binary-encounter-Bethe (BEB) theory on Hartree-Fock orbitals with an ωB97M-V threshold run on gaseous BrO2, name: bromine dioxide (remark: this method missed its lab check; its ionization threshold is unsure) finished: maximum total electron-impact ionization cross section = 5.74 Å²
binary-encounter-Bethe (BEB) theory on G0W0 levels//ωB97X-D3(BJ) run on gaseous IrCp2, name: bis(cyclopentadienyl)iridium (remark: not checked against measurements) finished: maximum total electron-impact ionization cross section = 34.4 Å², energy of the electron-impact ionisation cross-section maximum = 68 eV